Simulation summary

crystal & case & theory & remark & deformation energy of the surface [eV] & deformation energy of the adsorbate [eV] & interaction energy between the distorted adsorbate and distorted surface [eV] & nonlocal vdW term of the adsorption energy [eV] \\
\hline
MgCp2 adsorbed on bare cubic TaN(100), distorted & molecular adsorption, coverage 0.65 nm⁻² & r²SCAN+rVV10 & partly dissociated, with a bond stretched by over 18%; the thin slab distorts; the surface is metastable, as it has a lower form & 0.99 & 4.51 & -7.54 & -0.98 \\